compound, system, functional, remark, result
(101) surface of α-cristobalite SiO2 with 4.9 Q³ silanols/nm², "band of the Si-O stretch of O bonded to Hf and Si (mixed with the Hf-O stretch of O bonded to Hf and Si; motion of the slab's own bonds; one mode per cell) at the reacting site after the step O-Hf(C5H5)(NMe2)2* → O-HfH(C5H5)(NMe2)* + MeN=CH2 (earlier: HfCp(NMe2)3 binds at O-H and loses NMe2 as HNMe2), 1.6 nm² cell", r2SCAN+rVV10, such values missed their lab check in r2SCAN+rVV10; the product may have lower forms, wave number (harmonic) 1050 cm^-1; ω_harm (D in place of H) 1046 cm^-1
H–Si(111) (one Si–H bond per surface Si), "band of the N-C stretch of CH3 bonded to N (mixed with the C-C stretch of CH3 bonded to C; 3 modes per cell) at the reacting site after the step Si-H* + Hf(NEtMe)4 → Si-Hf(NEtMe)3* + HNEtMe, 1.2 nm² cell", r2SCAN+rVV10, the product may have lower forms, intensity-weighted ⟨ν̃_harm⟩ 985 cm^-1; ω_harm (D in place of H) 833 cm^-1